Computed values

| compound | space group | method | result |
|---|---|---|---|
| lead hydroxide chloride (Pb(OH)Cl) | C2/m, No. 12 | r²SCAN+rVV10 | mean Bader charge (Pb) 1.40 e; mean Bader charge (O) -1.23 e; mean Bader charge (H) 0.58 e; mean Bader charge (Cl) -0.74 e |
| MnCu6Zn5 | Immm | r2SCAN meta-GGA | mean Bader charge (Mn) 0.64 e; mean Bader charge (Cu) -0.23 e; mean Bader charge (Zn) 0.15 e |
| NH4LuP2O7 | P2_1/c, No. 14 | r2SCAN meta-GGA | mean Bader charge (N) -1.17 e; mean Bader charge (H) 0.50 e; mean Bader charge (Lu) 2.33 e; mean Bader charge (P) 3.89 e; mean Bader charge (O) -1.57 e |
| Eu2BN2Br | R-3m, No. 166 | r2SCAN meta-GGA | mean Bader charge (Eu) 1.53 e; mean Bader charge (B) 2.11 e; mean Bader charge (N) -2.17 e; mean Bader charge (Br) -0.83 e |
| Ti6TaIn3 | P21/m | r2SCAN meta-GGA | mean Bader charge (Ti) 0.79 e; mean Bader charge (Ta) -1.27 e; mean Bader charge (In) -1.15 e |
| IrPtAg | P4/nmm, No. 129 | r2SCAN meta-GGA | mean Bader charge (Ir) 0.10 e; mean Bader charge (Pt) -0.23 e; mean Bader charge (Ag) 0.12 e |
| LaCo2Zn9 | I41/amd | r2SCAN meta-GGA | mean Bader charge (La) 1.48 e; mean Bader charge (Co) -0.28 e; mean Bader charge (Zn) -0.10 e |
| Rh5Zn | C2/m, No. 12 | r2SCAN meta-GGA | mean Bader charge (Rh) -0.10 e; mean Bader charge (Zn) 0.51 e |
| La4SnSb | C2/c, No. 15 | r2SCAN meta-GGA | mean Bader charge (La) 0.82 e; mean Bader charge (Sn) -1.50 e; mean Bader charge (Sb) -1.79 e |
| FeGeSbO6 | P-31c, No. 163 | r²SCAN+U | mean Bader charge (Fe) 2.02 e; mean Bader charge (Ge) 2.53 e; mean Bader charge (Sb) 3.07 e; mean Bader charge (O) -1.27 e |
| Ti2Sn | Pnma, No. 62 | r2SCAN meta-GGA | mean Bader charge (Ti) 0.78 e; mean Bader charge (Sn) -1.56 e |
| cryolite-type trisodium hexafluorochromate | - | r²SCAN+U | mean Bader charge (Na) 0.91 e; mean Bader charge (Cr) 2.05 e; mean Bader charge (F) -0.79 e |